First-principles data

Calculations on Ru3NaSi2 [#191] with PW91 yield a total magnetic moment per atom of 0.22 μB per atom.
With LDA, we obtain for TiCl3 [P-31m] a total magnetic moment per atom of 0.25 μB per atom.